DFT results

near-interfacial C atom occupying one Si site in a stack of SiO2 on the polar planes of 4H-SiC, depth 1.3 Å in a-SiO2 from interface 2 with the C face (000-1) of 4H-SiC, site with 4 O neighbours by r2SCAN (remark: one site in one model; includes a wider rearrangement of the stack; involves a charge that breaks a bond of the interface's own; the same calculation in HSE06 missed its lab check) => transition level above valence band of 4H-SiC (0/-2) 1.96 eV